With B2GP-PLYP-D3(BJ)//ωB97X-D3(BJ), we obtain for gaseous BMe2(NiPr2) (name: (diisopropylamino)dimethylborane) an ionisation energy (vertical) of 8.61 eV.

Calculations on gaseous SbMe2(NEt2) (name: (diethylamido)dimethylantimony) with ωB97M-V//ωB97X-D3(BJ) (remark: not checked against measurements) yield an ionisation energy (vertical) of 7.60 eV and an IP_ad of 7.10 eV.

With ωB97M-V//ωB97X-D3(BJ), we obtain for gaseous Ti(NMe2)3(SMe) (name: tris(dimethylamido)(methanethiolato)titanium) (remark: not checked against measurements) an ionisation energy (vertical) of 7.76 eV, an IP_ad of 7.17 eV, an adiabatic electron affinity of 0.91 eV and an anion VDE of 1.44 eV.

Calculations on gaseous TaCl4(NiPr2) (name: tetrachloro(diisopropylamido)tantalum) with B2GP-PLYP-D3(BJ)//ωB97X-D3(BJ) (remark: not checked against measurements) yield an ionisation energy (vertical) of 9.20 eV, an EA (vertical) of 1.49 eV, an adiabatic electron affinity of 1.76 eV and an anion VDE of 1.96 eV.

Calculations on gaseous LaCp2H (name: bis(cyclopentadienyl)hydridolanthanum) with PBE0-D3(BJ)//ωB97X-D3(BJ) (remark: not checked against measurements) yield an ionisation energy (vertical) of 7.62 eV, an adiabatic ionization potential with rearrangement of the cation of 6.32 eV, an EA (vertical) of 0.43 eV, an adiabatic electron affinity of 0.54 eV and an anion VDE of 0.54 eV.

With ωB97M-V//ωB97X-D3(BJ), we obtain for gaseous W(CO)4(PMe3) (name: tetracarbonyl(trimethylphosphine)tungsten) (remark: not checked against measurements) an ionisation energy (vertical) of 7.20 eV, an EA (vertical) of 1.32 eV, an adiabatic electron affinity of 1.52 eV and an anion VDE of 1.83 eV.

Calculations on gaseous YH(NMe2)2 (name: bis(dimethylamido)hydridoyttrium) with CCSD(T)//ωB97X-D3(BJ) (remark: not checked against measurements) yield an ionisation energy (vertical) of 7.87 eV, an IP_ad of 7.32 eV, an EA (vertical) of 0.20 eV, an adiabatic electron affinity of 0.52 eV and an anion VDE of 0.73 eV.

With B2GP-PLYP-D3(BJ)//ωB97X-D3(BJ), we obtain for gaseous Rh(CO)(NO) (name: carbonyl(nitrosyl)rhodium) (remark: not checked against measurements; this method's vertical and adiabatic electronic energies are in an impossible order, so at least one is poor) an ionisation energy (vertical) of 9.04 eV.

With ωB97M-V//ωB97X-D3(BJ), we obtain for gaseous TeH(NiPr2) (name: (diisopropylamido)hydridotellurium) (remark: not checked against measurements) an ionisation energy (vertical) of 8.04 eV, an adiabatic electron affinity (AEA) with the anion as a loose complex of fragments of 0.80 eV and a vertical electron detachment energy of the weakly bound anionic fragment complex of 2.29 eV.

Calculations on gaseous BMe2(CH2SiMe3) (name: dimethyl(trimethylsilylmethyl)borane) with r²SCAN-D4//ωB97X-D3(BJ) (remark: this method's mean absolute error is over its lab check's limit) yield an ionisation energy (vertical) of 9.31 eV.

With PBE0-D3(BJ)//ωB97X-D3(BJ), we obtain for gaseous CoCp(chd) (name: (1,3-cyclohexadiene)(cyclopentadienyl)cobalt) (remark: not checked against measurements; the double hybrid and the other functionals disagree) an ionisation energy (vertical) of 6.54 eV, an IP_ad of 6.19 eV, an adiabatic electron affinity of 0.07 eV and an anion VDE of 0.41 eV.

With ωB97M-V//ωB97X-D3(BJ), we obtain for gaseous VEt4 (name: tetraethylvanadium) (remark: not checked against measurements) an ionisation energy (vertical) of 6.90 eV, an adiabatic ionization potential with rearrangement of the cation of 5.51 eV, an EA (vertical) of 1.02 eV, an adiabatic electron affinity of 1.56 eV and an anion VDE of 1.91 eV.

With CCSD(T)//ωB97X-D3(BJ), we obtain for gaseous Se(NEtMe)2 (name: bis(ethylmethylamido)selenium) (remark: not checked against measurements) an ionisation energy (vertical) of 7.92 eV.

With CCSD(T)//ωB97X-D3(BJ), we obtain for gaseous Ni(CO)2(NCMe) (name: (acetonitrile)dicarbonylnickel) (remark: not checked against measurements; a large triples correction) an ionisation energy (vertical) of 8.46 eV and an adiabatic ionization potential with rearrangement of the cation of 6.87 eV.

Calculations on gaseous LaH(NMe2)2 (name: bis(dimethylamido)hydridolanthanum) with r²SCAN-D4//ωB97X-D3(BJ) (remark: not checked against measurements) yield an ionisation energy (vertical) of 6.91 eV, an IP_ad of 6.56 eV, an EA (vertical) of 0.41 eV, an adiabatic electron affinity of 0.47 eV and an anion VDE of 0.57 eV.

With PBE0-D3(BJ)//ωB97X-D3(BJ), we obtain for gaseous Mg(SiMe3)Cl (name: chloro(trimethylsilyl)magnesium) (remark: not checked against measurements) an ionisation energy (vertical) of 8.41 eV, an IP_ad of 7.75 eV, an adiabatic electron affinity of 0.71 eV and an anion VDE of 1.31 eV.

Calculations on gaseous PdCpH (name: (cyclopentadienyl)hydridopalladium) with PBE0-D3(BJ)//ωB97X-D3(BJ) (remark: not checked against measurements) yield an ionisation energy (vertical) of 7.51 eV, an adiabatic ionization potential with rearrangement of the cation of 6.35 eV, an EA (vertical) of 1.01 eV and an adiabatic electron affinity of 1.50 eV.

With PBE0-D3(BJ)//ωB97X-D3(BJ), we obtain for gaseous YH(NEtMe)2 (name: bis(ethylmethylamido)hydridoyttrium) (remark: not checked against measurements) an ionisation energy (vertical) of 7.23 eV, an adiabatic ionization potential with rearrangement of the cation of 6.84 eV, an EA (vertical) of 0.27 eV, an adiabatic electron affinity of 0.54 eV and an anion VDE of 0.77 eV.

With CCSD(T)//ωB97X-D3(BJ), we obtain for gaseous Pt(C2H4)(CO)2 (name: dicarbonyl(ethylene)platinum) (remark: not checked against measurements) an ionisation energy (vertical) of 9.21 eV, an IP_ad of 8.41 eV, an EA (vertical) of 0.18 eV, an adiabatic electron affinity of 0.37 eV and an anion VDE of 0.37 eV.

With r²SCAN-D4//ωB97X-D3(BJ), we obtain for gaseous GaMe3(thf) (name: trimethyl(tetrahydrofuran)gallium) (remark: not checked against measurements) an ionisation energy (vertical) of 8.30 eV and an IP_ad of 7.36 eV.

With CCSD(T)//ωB97X-D3(BJ), we obtain for gaseous 4-MeOC6H4NH2 (name: 4-methoxyaniline) an ionisation energy (vertical) of 7.50 eV and an IP_ad of 7.11 eV.

Calculations on gaseous WCl4(OiPr)2 (name: tetrachlorodiisopropoxotungsten) with B2GP-PLYP-D3(BJ)//ωB97X-D3(BJ) (remark: not checked against measurements) yield an ionisation energy (vertical) of 10.11 eV, an EA (vertical) of 2.86 eV, an adiabatic electron affinity of 3.15 eV and an anion VDE of 3.27 eV.